First-principles data

low-cristobalite SiO2(101) (single-silanol coverage: 4.9 nm⁻²), band of the O-H stretch of hydrogen-bonded OH bonded to Si (one mode per cell) at the reacting site before the step O-HfCl3* + MeOH → O-HfCl2(OMe)* + HCl (earlier: HfCl4 binds at O-H and loses Cl as HCl), 1.6 nm² surface cell
functional: r2SCAN+rVV10
mean length of the bonds involved in the stretch: 0.969 Å
Cartesian harmonic force constant k coupling the two atoms along their bond: 45.3 eV/Å²
H-bond length d(H···Cl): 2.26 Å

β-Si3N4(0001) with surface densities of 6.0 nm⁻² for NH2 and 6.0 nm⁻² for NH, band of the free N-H stretch of hydrogen-bonded NH2 bonded to Si (one mode per cell) at the reacting site before the step N-HfCl(NH2)2* + NH3 → N-Hf(NH2)3* + HCl (earlier: HfCl4 binds at N-H and loses Cl as HCl, then NH3 replaces the grafted group's Cl with NH2, releasing HCl (twice)), 1.5 nm² surface cell
functional: r2SCAN+rVV10
mean length of the bonds involved in the stretch: 1.012 Å
Cartesian harmonic force constant k coupling the two atoms along their bond: 41.6 eV/Å²

amorphous InGaZnO4 surface with 6.9 OH groups per nm², band of the symmetric Si-Cl stretch of Cl bonded to Si (the 2nd highest in wavenumber of 3 such; one mode per cell) at the reacting site before the step O-H* + O-Si(SiCl3)Cl2* → (O)2Si(SiCl3)Cl* + HCl (earlier: Si2Cl6 binds at O-H and loses Cl as HCl; SiCl3 = trichlorosilyl), 1.2 nm² surface cell
functional: rev-vdW-DF2
remark: one small patch, and a learned potential made the glass
mean length of the bonds involved in the stretch: 2.069 Å